First-principles data

Q: What does DFT-HSE06 give for Rh6CuNiAl4 in I4/mmm?
A: The ΔE_f is -0.96 eV atom⁻¹.